1. Ta₁₂Ir₃Rh in #202: PET-OMat-S (machine-learned potential) bulk modulus K 223 GPa
2. CaNi₂O₅ in #59: PET-OMat-S (machine-learned potential) bulk modulus K 68 GPa
3. U₄Ir₄TlIn in #83: PET-OMat-S (machine-learned potential) bulk modulus K 139 GPa
4. ordered Ge₀.₈Sn₀.₁Si₀.₁ in #8: PET-MAD-S 1.6 (machine-learned potential) bulk modulus K 61 GPa
5. AlPSe3 in R3: PET-OMAD-S+D3(BJ) (machine-learned potential) bulk modulus K 42 GPa
6. Cs₂NaLiTe₂ in #115: PET-OMat-S+D3(BJ) (machine-learned potential) bulk modulus K 17 GPa
7. TiRh₂Ge in #139: PBEsol bulk modulus K 227 GPa
8. ordered HgS₀.₅Se₀.₅ in #122: PBEsol bulk modulus K 56 GPa
9. Y₂IrIn in #123: SevenNet-0 (machine-learned potential) (remark: doubtful: it relaxed to a cell whose proportions differ from the given one's by over 8%) bulk modulus K 55 GPa
10. SrHN in #107: PET-MAD-S 1.6+D3(BJ) (machine-learned potential) bulk modulus K 62 GPa
11. BaSr3S2H4 in Cm: PET-MAD-S 1.6 (machine-learned potential) bulk modulus K 43 GPa
12. SrV₃O₈ in #12: PBEsol bulk modulus K 63 GPa
13. Zn₄SeS₂Te in #82: SevenNet-l3i5 (machine-learned potential) bulk modulus K 61 GPa
14. Li₂BaO₂ in #164: rigid-ion Morse (force field) bulk modulus K 67 GPa
15. Pb₂CN₂Cl₂ in #12: PET-OMAD-S (machine-learned potential) bulk modulus K 40 GPa
16. vacancy-ordered double perovskite Rb₂TiBr₆: HSE06 bulk modulus K 10 GPa